DFT results

r2SCAN on r2SCAN+rVV10 geometries run on H-terminated Si(111) (one H per top-layer Si atom), O atom (in C2H5O2; bonded to C, and to Si of the surface) of reacted acetic acid (turned into C2H5O2 (with H from the slab, on Si)), θ = 0.87 nm⁻² (remark: other products may be lower) finished: Bader charge on O in the ground state = -1.40 e, O Bader charge (core-hole state, incl. hole charge) = -0.82 e, screening electrons gained by the adsorbate with the core hole (Bader count, which overstates charge transfer) = 0.21
r2SCAN on r2SCAN+rVV10 geometries run on clean Ge(100)-p(2×2) with buckled dimers, O atom (bonded to H and C) of intact adsorbed acetic acid, θ = 0.78 nm⁻² (remark: less sure, as electrons probably drifted into a level that the hole pulls down) finished: O Bader charge (core-hole state, incl. hole charge) = -0.77 e, screening electrons gained by the adsorbate with the core hole (Bader count, which overstates charge transfer) = 0.41